Simulation summary

With DFT-r2SCAN, we obtain for Li3PaSe4 in P2/c an energy above the ground-state hull of 0.0 meV/atom, a cohesive energy (E_coh) of 4.18 eV atom⁻¹, a density ρ of 5.30 g/cm³ and an energy of formation including the spin-orbit interaction of -1.532 eV atom⁻¹.